DFT results

melt-quenched amorphous (MgO)0.5(ZrO2)0.5 by r2SCAN+rVV10 (remark: a learned potential made the glass) => harmonic phonon specific heat at 500 K 0.681 J g⁻¹ K⁻¹, harmonic phonon specific heat at 600 K 0.704 J g⁻¹ K⁻¹